DFT results

| crystal | case | method | remark | core-level Zr 3d5/2 binding-energy shift (relative to the substrate's own line) [eV] |
|---|---|---|---|---|
| hydroxylated monoclinic ZrO2(-111), with 4.5 bridging OH per nm² | surface Zr atom (bonded to 6 O, and to Cl of the adsorbate; 1.7 Å below the adsorbate-free surface's top heavy atom; one of 2 alike) beside intact adsorbed SiCl4, coverage 0.75 per nm² | PBEsol ΔSCF on r2SCAN+rVV10 geometries | its lab check passed, but had no case like this; partly dissociated, with a bond stretched by over 18%; a bond of the surface opens; less sure for a transition metal in a compound | 0.16 |